Formula	Symmetry	Case	Method	Result
tetragonal Ni2DyGe2	I4/mmm	-	r²SCAN	average DOS within approximately ±0.2 eV of the Fermi level 1.582 states/eV per atom; electron spin polarization in an energy window around EF -60.67 %; highest spin magnetic moment among all atomic sites 4.726 μB
tetragonal LaMg5Sr4	P4/mmm	-	HSE12s	average DOS within approximately ±0.2 eV of the Fermi level 0.871 states/eV per atom
tetragonal AuNiBaP	P4/nmm	-	GGA-PBEsol	average DOS within approximately ±0.2 eV of the Fermi level 0.625 states/eV per atom
TiPd2Au4	C2/m	(100) surface, 13.5 Å film	BLYP	average DOS within approximately ±0.2 eV of the Fermi level 0.554 states/eV per atom